Task: estimate the r2SCAN+rVV10 result for Zr2NbS6 in C2/m.
Answer: absolute value of the nuclear quadrupole coupling constant of niobium 44.5 MHz and maximum niobium nuclear quadrupole resonance (NQR) frequency 6.90 MHz

Q: What does r2SCAN+rVV10 give for Ba4BiAsO in Cmcm, No. 63?
A: The absolute value of the nuclear quadrupole coupling constant of arsenic is 36.0 MHz, the maximum arsenic nuclear quadrupole resonance (NQR) frequency is 20.1 MHz, the principal component of the electric field gradient at the oxygen site is 4.12 ×10²¹ V/m², the O-site field-gradient asymmetry parameter is 0.02, the absolute value of the nuclear quadrupole coupling constant of oxygen is 2.55 MHz and the maximum oxygen nuclear quadrupole resonance (NQR) frequency is 0.765 MHz.

Task: estimate the r²SCAN result for MgAg3ZnGa in P21/m.
Answer: absolute value of the nuclear quadrupole coupling constant of zinc 5.54 MHz, maximum zinc nuclear quadrupole resonance (NQR) frequency 1.52 MHz, principal component of the electric field gradient at the gallium site -3.53 ×10²¹ V/m², Ga-site field-gradient asymmetry parameter 0.75, absolute value of the nuclear quadrupole coupling constant of gallium 14.6 MHz and maximum gallium nuclear quadrupole resonance (NQR) frequency 7.95 MHz

Q: What does r2SCAN+rVV10 give for CsGeH in P21/m, No. 11?
A: The absolute value of the nuclear quadrupole coupling constant of germanium is 36.9 MHz, the maximum germanium nuclear quadrupole resonance (NQR) frequency is 6.12 MHz, the principal component of the electric field gradient at the hydrogen site is 1.03 ×10²¹ V/m², the H-site field-gradient asymmetry parameter is 0.01, the absolute value of the nuclear quadrupole coupling constant of hydrogen is 0.071 MHz and the maximum hydrogen nuclear quadrupole resonance (NQR) frequency is 0.053 MHz.

Q: What does r²SCAN give for La5Ru2Sb in I4/mcm, No. 140?
A: The absolute value of the nuclear quadrupole coupling constant of antimony is 12.1 MHz and the maximum antimony nuclear quadrupole resonance (NQR) frequency is 3.62 MHz.

Task: estimate the r2SCAN+rVV10 result for KAg2LaCl6 in R3, No. 146.
Answer: absolute value of the nuclear quadrupole coupling constant of lanthanum 10.0 MHz and maximum lanthanum nuclear quadrupole resonance (NQR) frequency 2.15 MHz

Q: What does r²SCAN give for CaCrO4·H2O in Pbca?
A: The absolute value of the nuclear quadrupole coupling constant of chromium is 6.78 MHz and the maximum chromium nuclear quadrupole resonance (NQR) frequency is 3.57 MHz.

Task: estimate the r2SCAN+U result for strontium cobalt vanadate (SrCo2V2O8) in I41cd, No. 110.
Answer: absolute value of the nuclear quadrupole coupling constant of cobalt 103 MHz, maximum cobalt nuclear quadrupole resonance (NQR) frequency 22.1 MHz, principal component of the electric field gradient at the vanadium site -1.85 ×10²¹ V/m², V-site field-gradient asymmetry parameter 0.48, absolute value of the nuclear quadrupole coupling constant of vanadium 2.32 MHz and maximum vanadium nuclear quadrupole resonance (NQR) frequency 0.485 MHz

Q: What does r²SCAN give for Co2VSe4 in C2/m, No. 12?
A: The absolute value of the nuclear quadrupole coupling constant of vanadium is 3.09 MHz and the maximum vanadium nuclear quadrupole resonance (NQR) frequency is 0.647 MHz.

Q: What does r2SCAN+rVV10 give for YSnBi2 in P4/mmm, No. 123?
A: The absolute value of the nuclear quadrupole coupling constant of bismuth is 412 MHz and the maximum bismuth nuclear quadrupole resonance (NQR) frequency is 68.6 MHz.

Q: What does r²SCAN give for Zr3PtAl3Ge2 in P-62m, No. 189?
A: The absolute value of the nuclear quadrupole coupling constant of aluminum is 6.24 MHz, the maximum aluminum nuclear quadrupole resonance (NQR) frequency is 1.87 MHz, the principal component of the electric field gradient at the germanium site is -6.32 ×10²¹ V/m², the Ge-site field-gradient asymmetry parameter is 0.00, the absolute value of the nuclear quadrupole coupling constant of germanium is 30.0 MHz and the maximum germanium nuclear quadrupole resonance (NQR) frequency is 4.99 MHz.

Task: estimate the r²SCAN result for ZrTaAl2 in Pnma.
Answer: absolute value of the nuclear quadrupole coupling constant of tantalum 796 MHz and maximum tantalum nuclear quadrupole resonance (NQR) frequency 171 MHz

Task: estimate the r2SCAN+U+rVV10 result for TlYVCl6 in P-31c, No. 163.
Answer: absolute value of the nuclear quadrupole coupling constant of vanadium 0.160 MHz, maximum vanadium nuclear quadrupole resonance (NQR) frequency 0.034 MHz, principal component of the electric field gradient at the chlorine site -5.39 ×10²¹ V/m², Cl-site field-gradient asymmetry parameter 0.54, absolute value of the nuclear quadrupole coupling constant of chlorine 10.7 MHz and maximum chlorine nuclear quadrupole resonance (NQR) frequency 5.58 MHz

Q: What does r²SCAN give for Ca2CuN in Cmcm, No. 63?
A: The absolute value of the nuclear quadrupole coupling constant of nitrogen is 0.456 MHz and the maximum nitrogen nuclear quadrupole resonance (NQR) frequency is 0.401 MHz.

Q: What does r²SCAN give for Hf2GaAs3 in P-4m2, No. 115?
A: The absolute value of the nuclear quadrupole coupling constant of gallium is 48.8 MHz and the maximum gallium nuclear quadrupole resonance (NQR) frequency is 24.4 MHz.

Task: estimate the r2SCAN+rVV10 result for BaSrPdGa in R3m, No. 160.
Answer: absolute value of the nuclear quadrupole coupling constant of strontium 7.56 MHz, maximum strontium nuclear quadrupole resonance (NQR) frequency 1.26 MHz, principal component of the electric field gradient at the palladium site 9.08 ×10²¹ V/m², Pd-site field-gradient asymmetry parameter 0.00, absolute value of the nuclear quadrupole coupling constant of palladium 145 MHz and maximum palladium nuclear quadrupole resonance (NQR) frequency 43.5 MHz

Task: estimate the r²SCAN result for LaRh3Sb in Cmcm, No. 63.
Answer: absolute value of the nuclear quadrupole coupling constant of antimony 249 MHz and maximum antimony nuclear quadrupole resonance (NQR) frequency 74.0 MHz

Task: estimate the r²SCAN result for Ba2CaBiO5 in Cmc21, No. 36.
Answer: absolute value of the nuclear quadrupole coupling constant of bismuth 202 MHz and maximum bismuth nuclear quadrupole resonance (NQR) frequency 32.6 MHz

Q: What does r2SCAN+rVV10 give for CsRbSiOSeS in C2/m?
A: The absolute value of the nuclear quadrupole coupling constant of oxygen is 4.07 MHz, the maximum oxygen nuclear quadrupole resonance (NQR) frequency is 1.11 MHz, the principal component of the electric field gradient at the selenium site is 25.8 ×10²¹ V/m², the Se-site field-gradient asymmetry parameter is 0.28, the principal component of the electric field gradient at the sulfur site is 10.8 ×10²¹ V/m² and the S-site field-gradient asymmetry parameter is 0.16.

Q: What does r2SCAN+rVV10 give for RbAgCu2Cl4 in I222, No. 23?
A: The absolute value of the nuclear quadrupole coupling constant of chlorine is 15.5 MHz and the maximum chlorine nuclear quadrupole resonance (NQR) frequency is 8.85 MHz.

Q: What does r²SCAN give for Ni3InGa2 in P6/mmm, No. 191?
A: The absolute value of the nuclear quadrupole coupling constant of indium is 662 MHz, the maximum indium nuclear quadrupole resonance (NQR) frequency is 110 MHz, the principal component of the electric field gradient at the gallium site is -11.4 ×10²¹ V/m², the Ga-site field-gradient asymmetry parameter is 0.00, the absolute value of the nuclear quadrupole coupling constant of gallium is 47.0 MHz and the maximum gallium nuclear quadrupole resonance (NQR) frequency is 23.5 MHz.

Q: What does r2SCAN+rVV10 give for CsSrI3 in Cmcm?
A: The absolute value of the nuclear quadrupole coupling constant of strontium is 8.44 MHz and the maximum strontium nuclear quadrupole resonance (NQR) frequency is 1.41 MHz.

Q: What does r2SCAN+rVV10 give for La2AsBr2 in P-3m1, No. 164?
A: The absolute value of the nuclear quadrupole coupling constant of arsenic is 6.78 MHz, the maximum arsenic nuclear quadrupole resonance (NQR) frequency is 3.39 MHz, the principal component of the electric field gradient at the bromine site is -1.17 ×10²¹ V/m², the Br-site field-gradient asymmetry parameter is 0.00, the absolute value of the nuclear quadrupole coupling constant of bromine is 8.73 MHz and the maximum bromine nuclear quadrupole resonance (NQR) frequency is 4.37 MHz.

Q: What does r²SCAN give for HfTiMoAl in P4mm, No. 99?
A: The absolute value of the nuclear quadrupole coupling constant of titanium is 4.11 MHz, the maximum titanium nuclear quadrupole resonance (NQR) frequency is 0.881 MHz, the principal component of the electric field gradient at the molybdenum site is 7.54 ×10²¹ V/m², the Mo-site field-gradient asymmetry parameter is 0.00, the absolute value of the nuclear quadrupole coupling constant of molybdenum is 4.01 MHz and the maximum molybdenum nuclear quadrupole resonance (NQR) frequency is 1.20 MHz.